Simulation summary

formula, space group, theory, magnetic moment per atom [μB/atom]
monoclinic lanthanum gallium antimonide La3GaSb, P21/m, r2SCAN+rVV10, 0.31
triclinic MgFe4(PO4)4, P-1, r2SCAN+U, 0.00
C11H6ClMnO4S, P-1, r2SCAN+rVV10, 0.00
orthorhombic manganese iron phosphide MnFeP2, Pmc21, r²SCAN, 0.00